Compound; Symmetry; Case; Method; Remark; Result
indium gallium zinc oxide; P2/m, no. 10; Sn-W pair (Sn_In–W_In), cations ordered, sites In with 6 O at a mean 2.19 Å and In with 6 O at a mean 2.19 Å, net moment 1 μB at charge +3 and 2 μB at charge +2, taken in its metastable configuration at charge +3; DD-r²SCAN; the pair isn't bound at some charges; "transition level above valence band (+3/+2) 2.66 eV; transition level below conduction band (+3/+2) 1.42 eV"
tetragonal strontium titanium oxide; -; Os at the Ti position (Os_Ti), net spin moment: 0 μB for charge +4, 1 μB for charge +3; DD-r²SCAN; "depends on the cell's size; may include a distortion of the host itself"; "transition level above valence band (+4/+3) 0.83 eV; transition level below conduction band (+4/+3) 2.92 eV"
CaF2; Fm-3m; Rh on Ca's site; G0W0@r²SCAN + r²SCAN relaxation energies; "less sure for a partly filled d or f shell; a charge may not be stable; an unsure finite-size correction; the host's gap may be too narrow; not converged with the cell's size; not checked against measurements"; transition level above valence band (-3/-5) 11.28 eV
an adatom of Ti on free-standing monolayer WS2 (2H) under 2% biaxial compression; -; -; HSE06; such values missed their lab check; "transition level above valence band (+2/+1) 0.17 eV; transition level below conduction band (+2/+1) 2.38 eV; transition level relative to the vacuum level (+2/+1) -5.86 eV"
zinc-blende gallium monoarsenide; -; As self-interstitial (Asᵢ), spin state with total moment 0 μB for defect charge +1 and 1 μB for defect charge 0, metastable form of the defect at charge +1; HSE06; -; "transition level above valence band (+1/0) 0.36 eV; transition level below conduction band (+1/0) 0.99 eV"
β-gallia; C2/m, no. 12; Li-S pair (Li_Ga–S_O), most favourable atomic arrangement for each defect charge; r2SCAN; not checked against measurements; "transition level above valence band (0/-2) 1.62 eV; pressure coefficient of the transition level's height above the valence band (0/-2) 11 meV/GPa; pressure coefficient of the transition level's depth below the conduction band (0/-2) 34 meV/GPa"
MgAl2O4 spinel; Fd-3m; interstitial Pt; r²SCAN with HSE06 band edges; "a lower state may be missing; spin-orbit coupling matters here, and is left out; less sure for a partly filled d or f shell; the host's gap may be too narrow; the guest may have taken a host atom's site"; "transition level above valence band (0/-2) 5.70 eV; transition level below conduction band (0/-2) 1.48 eV"
4H-carborundum; P6₃mc, no. 186; P-H pair (P_C–Hᵢ), C site with quasi-cubic stacking, spin magnetic moments of 1 μB in the +1 charge state and 0 μB in the 0 charge state, with the +1 state in a metastable atomic configuration; r2SCAN; "one charge is never the lowest (negative U); this method missed its lab check"; "transition level above valence band (+1/0) 0.09 eV; transition level below conduction band (+1/0) 2.52 eV"
α-quartz SiO2; P3221; S on O's site next to a vacancy of Si, in its lowest form at each charge; DD-r²SCAN; not checked against measurements; transition level above valence band (+2/0) 5.63 eV
Co on Mo's site beside O on S's site in free-standing monolayer 2H-MoS2; -; -; r²SCAN+rVV10 + spin-orbit coupling; such values missed their lab check; "transition level above valence band (-1/-2) 2.18 eV; transition level below conduction band (-1/-2) -0.45 eV; transition level relative to the vacuum level (-1/-2) -3.94 eV"
anatase titanium(IV) oxide; -; Pd at the Ti position (Pd_Ti); HSE06; "less sure for a partly filled d or f shell; a charge may not be stable; the host's gap is unsure"; "transition level above valence band (-2/-3) 3.45 eV; transition level below conduction band (-2/-3) 0.22 eV"
ordered AlSb₀.₇₅As₀.₂₅; P-43m, no. 215; Ge at the Sb position (Ge_Sb), ordered phase of the alloy; r²SCAN+rVV10 with HSE06 band edges; "spin-orbit coupling matters here, and is left out; may be too deep; only probably shallow; this method missed its lab check"; "transition level above valence band (0/-1) 0.11 eV; transition level below conduction band (0/-1) 1.31 eV"